optB88-vdW predicts that Zn4OTe3 [P-43m] (+1.5% isotropic strain within the (001) plane) has a strain energy E_s of 1.966 meV atom⁻¹ and a mean in-plane normal stress in the tension-positive convention of 0.840 GPa.

DFT-HSE06 gives InSbGeTe4 [R3m] (+2% isotropic strain within the (0001) plane) a calculated bandgap energy of 0.5 eV.